Crystal  Symmetry  Method  Paramagnet's gap by DMFT [eV]  Mass enhancement by DMFT  Electronic heat capacity coefficient γ by DMFT, per formula unit [mJ/(mol K²)]  Largest instantaneous local moment along one axis by DMFT [μB]  Paramagnet's largest lasting local moment along one axis by DMFT [μB]
orthorhombic Y₂Rh₃Al₉ intermetallic  Cmcm  PBEsol+DMFT at 600 K with a fixed double counting, paramagnetic  0.0  1.02  12.3  1.14  0.00